Calculated properties

- orthorhombic Ba2 N3 P1 (space group Cmcm, No. 63): r²SCAN crystallographic density Dx 5.58 g/cm^3, ΔE vs. competing phases 99 meV/atom, cohesive energy 4.65 eV/atom
- rhombohedral Ca3 O6 W1 (space group R3, No. 146): r²SCAN bulk elastic modulus 119 GPa